First-principles data

ωB97M-V/SMD//B3LYP-D4 with no outer waters gives the aqueous [Zn(C2H3O2)3(H2O)3]⁻ ion (octahedral, singlet, ligand bound by 3 carboxyl O; ligand, in any protonation state: acetate) an intrinsic atomic orbital charge on Zn of 1.54 e, a mean intrinsic atomic orbital charge per acetate ligand of -0.80 e, a mean intrinsic atomic orbital charge per water ligand of -0.05 e and an intrinsic atomic orbital charge on the most positive H of 0.415 e.